compound & space group & functional & remark & result \\
\hline
YCd2SbO6 & R3 & vdW-DF3-opt2 & - & calculated band-gap energy 1.9 eV \\
Y3O4Br & P4/mmm & DFT-r2SCAN & without LO-TO splitting & highest optical phonon frequency at Γ 565 cm-1 \\